Compound; Symmetry; System; Theory; Remark; Result
ordered Sn0.125Si0.375Ge0.5; P-43m, #215; -; GFN1-xTB (tight binding); -; "S-wave velocity of the polycrystalline material 2.749 km s⁻¹; elastic Debye temperature θD 317.1 K"
Ga6 S5 Se1; Cm, #8; 2D form, 1-layer; PBE0@PBE; -; calculated band gap 3.91 eV
ordered Ge0.5Si0.5O2(001) slab; P21/c, #14; 9.4 Å thin film; PBE+D3(BJ); -; valence band maximum below the vacuum level 7.13 eV
Br3 N3 Pd1 Ta2; Cm, #8; 2D form, 1-layer; r2SCAN+rVV10; doubtful; conduction band minimum below the vacuum level 5.28 eV
C1 N1 Ti2; P4/mmm, #123; -; PBE; -; average DOS within approximately ±0.4 eV of the Fermi level 0.318 states/eV per atom
Cd3 Mg3 S3 Se2 Te1; P31m, #157; -; PET-MAD-S 1.6 (machine-learned potential); -; mean atomic volume 26.8 Å³ per atom
Ga4P3N; Amm2; neutral N vacancy, 32-atom cell; PBEsol; doubtful; "net spin magnetization integrated over the cell 0.205 μ_B; largest atomic spin magnetic moment 0.018 μ_B"
ordered Mg0.8Zn0.2O(110) slab; I4/m, #87; 14.2 Å thin film; PBEsol; -; conduction band minimum below the vacuum level 2.29 eV
Al3 Ga1 Mg2 O8; R-3m, #166; neutral O vacancy (V_O) (next to 3 Al and 1 Mg), cell size N_atoms = 28; HSE06@PBE; -; "calculated widest DOS gap near the Fermi level EF 3.111 eV; calculated electronic gap between occupied and empty levels 3.111 eV"
Si2 V1 Zr1(100) slab; Pmn21, #31; 3.7 Å thin film; LDA; -; "average nearest-neighbor distance ⟨dNN⟩ 2.462 Å; extent of the slab's atomic coordinates along the surface normal 2.144 Å; shortest interatomic contact 2.384 Å"
AgAl; R-3m; (10-10) surface, 5.9 Å film; PBEsol; -; γ_surf 1.00 J/m2
As1 Na3 Se4(100) slab; P-421c, #114; 7.4 Å thin film; PBE; -; γ_surf 0.19 J/m2
C15 ZrMo2; Fd-3m, #227; substitutional Ti impurity at the Zr site (Ti_Zr), 1-in-8 replacement; r2SCAN; -; substitution energy 0.48 eV
berndtite (SnS2); P-3m1, #164; 2D form, 1-layer; r2SCAN+rVV10; -; formation energy -0.54 eV/atom
As1 I6 La1; R3, #146; -; PBE0; -; calculated band gap 3.93 eV
alpha-quartz GeO2; P3121; (0001) surface, 7.5 Å film; PET-OMAD-S+D3(BJ) (machine-learned potential); -; γ_surf 1.10 J/m2
Co1 Si1; -; thin (110)-oriented layer, thickness of about 10 Å, with substitution of the outermost Co by Ir; PBE; -; "average nearest-neighbor distance ⟨dNN⟩ 2.411 Å; separation of the outermost nuclei along the surface normal 8.726 Å; nearest-neighbour separation between a substitutional atom and the host film 2.440 Å"
S2 Ta1; -; 2D form; PBEsol; -; "unit-cell parameter a 3.328 Å; separation of the outermost nuclei along the surface normal 3.066 Å"
ordered Si0.5Ge0.5(010) slab; Pmm2, #25; slab thickness 5.9 Å, H-passivated; PBE; -; γ (relative to bulk and molecular H2) 0.224 J/m2
CuRh2Se4; I41/amd; -; r2SCAN; -; "unit-cell parameter a 7.282 Å; c-axis lattice parameter 10.31 Å"
Al3 As6 B1 Ga2; P31m, #157; -; SevenNet-0 (machine-learned potential); -; bulk elastic modulus 68 GPa
Br4 In2 Nb1 P4 Ta1; -; 2D form; PBEsol; doubtful; valence band maximum below the vacuum level 5.90 eV
AlAs; -; (110) film, about 10 Å thick, with P for the outermost As; rSCAN; -; calculated band gap 1.12 eV
C3 Ge3 Si5 Sn1; Pm, #6; -; PET-MAD-S 1.6 (machine-learned potential); -; mean atomic volume 16.4 Å³ per atom
P1 Ru1 Zr1(010) slab; Pnma, #62; 7.7 Å thin film; r2SCAN; -; average DOS within approximately ±0.2 eV of the Fermi level 0.634 states/eV per atom
Al4 As6 B1 Ga1; Cm, #8; -; PBE; -; "volumetric mass density 4.024 g/cm^3; average nearest-neighbor distance ⟨dNN⟩ 2.352 Å; unit-cell parameter a 14.75 Å; unit-cell parameter b 3.940 Å; c-axis lattice parameter 9.417 Å; conventional unit cell angle β 105.8 deg"
AuCu3-type ScIn3; Pm-3m; (111) surface, 5.1 Å film; PBE; doubtful; average DOS within approximately ±0.2 eV of the Fermi level 0.971 states/eV per atom
In2 Na3 S6 Y1; C2/m, #12; -; PBE; doubtful; electron effective mass 0.59 mₑ
orthorhombic WP2; -; -; LDA; -; formation energy -0.50 eV/atom
ZrP; Fm-3m; neutral Zr vacancy, 32-atom cell; BLYP; -; average DOS within approximately ±0.4 eV of the Fermi level 0.464 states/eV per atom
Hf1 O4 Si1; I41/amd, #141; substitutional Nb impurity at the Hf site (Nb_Hf), with 12.5% niobium; PBE; -; "unit-cell parameter a 6.626 Å; c-axis lattice parameter 5.992 Å; mean dopant–neighbour distance over the 8 closest atoms 2.184 Å; relative change in volume per atom -0.082 %"
ordered Ga0.2Al0.8As; Cm, #8; substitutional Cd impurity at the Al site (Cd_Al) (site 1 of 4), with 12.5% cadmium; r2SCAN; -; "unit-cell parameter a 13.43 Å; unit-cell parameter b 3.991 Å; c-axis lattice parameter 9.956 Å; mean dopant–neighbour distance over the 4 closest atoms 2.622 Å; relative change in volume per atom 1.946 %"